Simulation summary

formula & symmetry & functional & V/N [Å³/atom] \\
\hline
WLu$_{2}$Ba$_{3}$O$_{9}$ & P-3m1 & r2SCAN & 15 \\
Cu$_{2}$AgCaCl$_{6}$ & P-1 & r²SCAN+U & 24 \\